First-principles data

melt-quenched amorphous InGaZnO4 (quench rate 3 K/ps), O atom (neighbours Zn at 1.86 Å (which has 4 O), In at 2.06 Å (6 O), In at 2.09 Å (6 O)), sample 1, generated by quenching, no defect introduced, smeared by 1 eV, energy axis anchored to the peak position measured for ZnO | r2SCAN with a full core hole (remark: not checked against measurements; a learned potential made the glass) | O K-edge absorption cross section at the 1st of 4 peaks 1.09 Mb | O K-edge XAS peak cross-section (peak 2 of 4) 0.63 Mb | O K-edge XANES intensity at the top of peak 3 of 4 (as a cross section) 0.56 Mb | oxygen K-edge X-ray absorption cross section at peak 4 of 4 0.48 Mb